ZrNb2C2 in Immm by PBEsol+DMFT -> largest local d moment surviving at long times in the paramagnet 0.036 μ_B, largest instantaneous d-shell moment m_inst 1.675 μ_B, quasiparticle mass enhancement factor m*/mb 1.058